Simulation summary

At the RPBE level, Hf1 N2 W1 (#187) (P-6m2 order with 62% unlike pairs) (remark: doubtful: it includes the strain energy of another functional's geometry) shows a ΔE relative to the P-6m2 ordered structure (25% unlike pairs) of -67.34 meV/atom.

At the rev-vdW-DF2 level, N2 Nb1 Ta1 (#44) (remark: doubtful: it includes the strain energy of another functional's geometry) shows a ΔE relative to the P-6m2 ordered structure (25% unlike pairs) of 2.153 meV/atom.

At the PET-OMAD-S (machine-learned potential) level, TaNbC2 (Pmm2) shows a ΔE relative to the P-6m2 ordered structure (25% unlike pairs) of 0.472 meV/atom.